Computed values

According to HSE06 ΔSCF on r2SCAN+rVV10 geometries, an N atom (bonded to 2 C and Si, and to Al of the surface) of intact adsorbed SiMe3(NMe2) on pristine α-Al₂O₃(0001) (θ = 0.73 nm⁻²) (remark: not checked against measurements) has a core-level N 1s binding-energy shift (relative to N bonded to 2 C and Si in gaseous SiMe3(NMe2)) of 1.20 eV.